Computed values

transition-state theory on HSE06-D3(BJ)//r2SCAN+rVV10 predicts that the reaction O-H* + Mo(cht)(CO)3 → O-Mo(CO)3(cht·H)* (Mo(cht)(CO)3 = tricarbonyl(cycloheptatriene)molybdenum) at a full inhibitor layer of acetic acid (bound by AcOH + OH* → C2H3O2* + H2O; 3.4 per nm²) on a-SiO2 with a surface OH coverage of 4.1 per nm² (supercell area 1.45 nm², p_gas = 10 Pa) (remark: not checked against measurements; one patch of a glass that a learned potential made; the product can fall back, so it assumes a further step that takes 1 s; the slab has a lower form; with estimated vibrations) has a log10(net TOF / s⁻¹) at 150 °C, without competing reactions of -26.9, a log10(net TOF / s⁻¹) at 250 °C, without competing reactions of -24.5 and a log10(net TOF / s⁻¹) at 350 °C, without competing reactions of -22.8. transition-state theory on ωB97M-V//r2SCAN+rVV10 gives the reaction [C2H3O2]* + Mo(CO)6 → [C2H3O2]Mo(CO)5* + CO at a full inhibitor layer of acetic acid (bound by AcOH + OH* → C2H3O2* + H2O; 5.4 per nm²) on amorphous Al2O3 with 7.2 OH per nm² (1.11 nm² cell, gas at 10 Pa) (remark: not checked against measurements; one patch of a glass that a learned potential made; the reference layer relaxed to a lower form; the slab has a lower form; with estimated vibrations) a log10(net TOF / s⁻¹) at 150 °C, without competing reactions of -7.2, a log10(net TOF / s⁻¹) at 250 °C, without competing reactions of -5.7 and a log10(net TOF / s⁻¹) at 350 °C, without competing reactions of -4.7.